a mean-field microkinetic model on optB88-vdW//rev-vdW-DF2 (worse than guessing on published processes) gives the Co(acac)3/purge/Al(CH<sub>3</sub>)<sub>3</sub>/purge/H<sub>2</sub>/purge sequence for thermal ALD of CoAl on Al/Co-terminated CoAl(110) (doses: 10 Pa for 2 s then 100 Pa for 10 s then 100 Pa for 10 s, with 5 s purges, acac: acetylacetonate) (remark: this model missed its lab check; the model has no sink for the precursor's carbon, so any that stays limits growth; self-limited growth, off the film's composition) a net Al growth per cycle (400 °C) of 5.1 atoms/nm² and a net Co growth per cycle (400 °C) of 0.67 atoms/nm².
a mean-field microkinetic model on optB88-vdW//rev-vdW-DF2 (worse than guessing on published processes) predicts that an ABC-type thermal ALD process for Al3Ti on Al-terminated Al3Ti(110) (A = Ti(CH3CH(CH3)O)4, B = AlCl3, C = H2) (doses: 10 Pa for 2 s then 100 Pa for 10 s then 100 Pa for 10 s, with 5 s purges) (remark: this model missed its lab check; the model has no sink for the precursor's carbon, so any that stays limits growth; saturation is unsure, as dense layers rebuild the surface; no growth of Al3Ti, with solid Al2O3 favoured; that may be false, as this functional puts deposition too far uphill) has a net Al growth per cycle (200 °C) of -0.026 atoms/nm² and a net Ti growth per cycle (200 °C) of -0.0086 atoms/nm².
a mean-field microkinetic model on r2SCAN+rVV10//rev-vdW-DF2 (worse than guessing on published processes) predicts that thermal ALD of RhAl on Al/Rh-terminated RhAl(110) from Rh(acac)3, then AlH(CH3)2 (doses: 10 Pa for 2 s then 100 Pa for 10 s, with 5 s purges, acac: acetylacetonate) (remark: this model missed its lab check; the model has no sink for the precursor's carbon, so any that stays limits growth; no growth of RhAl, with solid C favoured; that may be false, as this functional puts deposition too far uphill; not yet steady) has a net Al growth per cycle (200 °C) of 0.00 atoms/nm² and a net Rh growth per cycle (200 °C) of 0.00 atoms/nm².
a mean-field microkinetic model on r2SCAN+rVV10//rev-vdW-DF2 (worse than guessing on published processes) predicts that thermal ALD of TiAl on Al-terminated γ-TiAl(110) from TiCpCl3, then AlH(CH3)2 (doses: 10 Pa for 2 s then 100 Pa for 10 s, with 5 s purges) (remark: this model missed its lab check; the model has no sink for the precursor's carbon, so any that stays limits growth; the slab's lower magnetic state isn't used; no growth of TiAl, with solid TiC favoured; that may be false, as this functional puts deposition too far uphill; not yet steady) has a net Al growth per cycle (200 °C) of 0.00 atoms/nm² and a net Ti growth per cycle (200 °C) of 0.00 atoms/nm².
a mean-field microkinetic model on RPBE//rev-vdW-DF2 (worse than guessing on published processes) gives thermal ALD of CuAl2 on Al-terminated θ-CuAl2(001) from [CuI]3, then Al(N(CH3)2)3, then H2 (doses: 10 Pa for 2 s then 100 Pa for 10 s then 100 Pa for 10 s, with 5 s purges) (remark: this model missed its lab check; growth from the precursor alone may be false; saturation is unsure, as dense layers rebuild the surface; unlimited, CVD-like growth from an endless supply of gas, off the film's composition, with solid C favoured; the cycles swing, perhaps falsely, and their mean is taken) a net Al growth per cycle (400 °C) of 2.1 atoms/nm² and a net Cu growth per cycle (400 °C) of 21 atoms/nm².
a mean-field microkinetic model on r2SCAN+rVV10//rev-vdW-DF2 (worse than guessing on published processes) predicts that thermal ALD of Al<sub>3</sub>Ta on Al-terminated Al<sub>3</sub>Ta(110) using TaI<sub>5</sub> and then Al(C<sub>2</sub>H<sub>5</sub>)<sub>3</sub> (doses: 10 Pa for 2 s then 100 Pa for 10 s, with 5 s purges) (remark: this model missed its lab check; growth from the precursor alone may be false; the cycles deposit an excess of the co-reactant's metal; the amount may depend on the film's assumed reach; the co-reactant alone keeps depositing its own metal) has a net Al growth per cycle (300 °C) of 420 atoms/nm² and a net Ta growth per cycle (300 °C) of 0.00 atoms/nm².
a mean-field microkinetic model on r2SCAN+rVV10//rev-vdW-DF2 (worse than guessing on published processes) gives the RuCl4/AlH3(N(CH3)3) thermal ALD process for RuAl on Al-terminated RuAl(100) (doses: 10 Pa for 2 s then 100 Pa for 10 s, with 5 s purges) (remark: this model missed its lab check; growth from the precursor alone may be false; some by-products' volatility is assumed; the precursor may be bound too weakly, as this method favours another spin; no growth of RuAl; that may be false, as this functional puts deposition too far uphill) a net Al growth per cycle (100 °C) of 0.00 atoms/nm² and a net Ru growth per cycle (100 °C) of 0.00 atoms/nm².
a mean-field microkinetic model on optB88-vdW//rev-vdW-DF2 (worse than guessing on published processes) gives IrAl thermal ALD with alternating Ir(CH<sub>2</sub>CHCH<sub>2</sub>)(CO)<sub>3</sub> and AlH(CH<sub>3</sub>)<sub>2</sub> pulses, Ir(CH<sub>2</sub>CHCH<sub>2</sub>)(CO)<sub>3</sub> first, on IrAl(110) with mixed Al–Ir termination (doses: 10 Pa for 2 s then 100 Pa for 10 s, with 5 s purges) (remark: this model missed its lab check; growth from the precursor alone may be false; the model has no sink for the precursor's carbon, so any that stays limits growth; no growth of IrAl, with solid C favoured; that may be false, as this functional puts deposition too far uphill) a net Al growth per cycle (200 °C) of 0.00 atoms/nm² and a net Ir growth per cycle (200 °C) of 0.00 atoms/nm².